monoclinic HfO2 (P21/c), Al on Hf's site next to Si on Hf's site; HSE (remark: some electrons of Al_Hf–Si_Hf(-3) may be the host's own); metastable E(2-/3-) - E<sub>VBM</sub>: 5.07 eV; metastable E<sub>CBM</sub> - E(2-/3-): 0.62 eV